Q: What does N12 give for a vanadium substitutional on hafnium in Hf6O in No. 148 (1/24 substitution) (remark: doubtful: it includes the strain energy of another functional's geometry)?
A: The substitution energy is 1.13 eV.

Task: estimate the r²SCAN+rVV10 result for the (110) surface of YScRuAg in P4mm (11.7 Å film).
Answer: density of states within about 0.2 eV of the Fermi level 0.663 states/eV per atom

Task: estimate the r²SCAN+SOC result for a bismuth substitutional on silicon (Bi_Si) in Mn5Si3-type Nb5Si3 (1/12 substitution) (remark: doubtful: it includes the strain energy of another functional's geometry).
Answer: substitution energy 2.98 eV

Q: What does sX-LDA give for SrCaTe4(100) in No. 125 (film 3.4 angstroms in thickness)?
A: The computed smallest direct gap is 1.120 eV.

Task: estimate the SOGGA result for ZrTa2Si2(100) in No. 127 (film 10.3 angstroms in thickness).
Answer: density of states within about 0.2 eV of the Fermi level 0.734 states/eV per atom

Q: What does r²SCAN give for Sn2Se3(0001) in No. 167 (film 9.7 angstroms in thickness)?
A: The work function is 4.77 eV.

Task: estimate the HSE result for ZrPd14Sn in P4/mmm.
Answer: density of states within about 0.4 eV of the Fermi level 0.610 states/eV per atom

Task: estimate the PET-OMat-S (machine-learned potential) result for Zr2W2C3(11-20) in No. 166 (film 4.7 angstroms in thickness).
Answer: surface energy 2.86 J/m²

Task: estimate the HSE result for Cs2SrPb2Se4 in C2/m.
Answer: lattice constant a 19.14 Å, lattice constant b 4.371 Å, lattice constant c 9.115 Å, density 5.325 g/cm³, mean distance to the nearest neighbour 2.987 Å and β of the conventional cell 117.6 °

Task: estimate the r²SCAN result for a gold substitutional on silver (Au_Ag) (14-fold site) in LaAg8Cu4 in No. 12 (1/16 substitution).
Answer: substitution energy -0.46 eV

Task: estimate the r²SCAN result for MnAu3(0001) in No. 194 (film 7.0 angstroms in thickness) (remark: not the ground state).
Answer: net magnetic moment 1.18 μB per atom

Q: What does HSE06+D3(BJ) give for a tin substitutional on selenium (Sn_Se) (site 1 of 2) in GaSe in No. 187 (1/16 substitution) (remark: doubtful: it includes the strain energy of another functional's geometry)?
A: The substitution energy is 3.56 eV.

Q: What does HSE give for a rhodium substitutional on silicon (Rh_Si) (4-fold site) in benitoite-type BaSi4O9 (1/8 substitution)?
A: The computed widest gap near the Fermi level is 2.459 eV, the computed gap between filled and empty levels is 2.459 eV, the net spin moment of the cell is 1 μB and the largest spin moment on one atom is 0.497 μB.

Task: estimate the CAM-B3LYP result for CdZn2O3 in Cmc21.
Answer: computed band gap 5.04 eV

Task: estimate the HISS result for the (11-20) surface of In2AlN3 in P-3m1 (9.4 Å film).
Answer: computed smallest direct gap 0.680 eV

Q: What does HSE give for the neutral phosphorus self-interstitial (P_i) in RbVP2S7 in No. 5 (33-atom simulation cell)?
A: The computed widest gap near the Fermi level is 1.982 eV, the computed gap between filled and empty levels is 1.982 eV, the net spin moment of the cell is 5 μB and the largest spin moment on one atom is 1.835 μB.

Task: estimate the rev-vdW-DF2 result for the (11-20) surface of Sc2SbTe in R3m (6.0 Å film) (remark: doubtful: it includes the strain energy of another functional's geometry).
Answer: surface energy 0.97 J/m²

Q: What does GGA-PBEsol give for BaSrPtO3 in No. 12?
A: The transverse speed of sound in a polycrystal is 2.537 km/s and the elastic Debye temperature is 334.2 K.

Task: estimate the HSE03 result for Rb2Pd3S4(010) in No. 70 (film 5.4 angstroms in thickness).
Answer: computed smallest direct gap 0.524 eV

Task: estimate the WC result for a tellurium substitutional on iodine (Te_I) (site 2 of 2) in Cs4AgI3 in No. 65 (1/12 substitution).
Answer: net spin moment of the cell 1 μB and largest spin moment on one atom 0.518 μB

Task: estimate the LAK result for TaNb3Se3S3 in Pm (remark: doubtful: it includes the strain energy of another functional's geometry).
Answer: energy of mixing from Nb4Se3S3 and Ta4Se3S3 in the Pm structure -9.570 meV/atom

Q: What does GGA-PBEsol give for Ni3Cu2Ga in Cmmm (remark: without LO-TO splitting)?
A: The highest zone-center phonon frequency is 286 cm⁻¹.

Q: What does GGA-PBEsol give for Y2ScAlO6(010) in No. 14 (film 8.3 angstroms in thickness)?
A: The electron affinity is 2.57 eV.

Q: What does LDA give for the (001) surface of ScMnGe in I4/mmm (13.4 Å film) (remark: doubtful: it includes the strain energy of another functional's geometry)?
A: The surface energy is 0.99 J/m².

Task: estimate the GGA-PBEsol result for Ir7Rh3(010) in No. 12 (film 7.6 angstroms in thickness).
Answer: work function 5.55 eV

Q: What does v2-sregTM give for a manganese substitutional on tin (Mn_Sn) in NiAs-type SnCu (1/16 substitution)?
A: The density of states within about 0.4 eV of the Fermi level is 0.332 states/eV per atom, the spin polarisation near the Fermi level is -5.37 %, the net spin moment of the cell is 4.568 μB and the largest spin moment on one atom is 4.141 μB.

Task: estimate the mBEEF result for the (010) surface of KTl2Br3 in Immm (16.4 Å film).
Answer: ionization potential 5.94 eV

Q: What does r²SCAN give for Mg3Y2Au4(10-10) in No. 164 (film 8.2 angstroms in thickness)?
A: The surface energy is 1.07 J/m².

Q: What does r²SCAN give for a (10-10) film of Y6MnSn2 (about 14 Å thick (on the ordered crystal's own axes), with Pb for the outermost Sn)?
A: The density of states within about 0.2 eV of the Fermi level is 0.679 states/eV per atom, the spin polarisation near the Fermi level is 33.50 % and the largest spin moment on one atom is 3.501 μB.

Task: estimate the HSE result for a platinum substitutional on palladium (Pt_Pd) (next to 2 Ge and 9 Pd) in Pd5Ge in No. 12 (1/30 substitution).
Answer: substitution energy 0.19 eV

Q: What does PET-MAD-S 1.6 (machine-learned potential) give for VTe4(100) in No. 124 (film 12.7 angstroms in thickness)?
A: The surface energy is 0.07 J/m².

Q: What does HSE give for the (110) surface of Si2C in I41/amd (8.0 Å film)?
A: The computed band gap is 0.00 eV.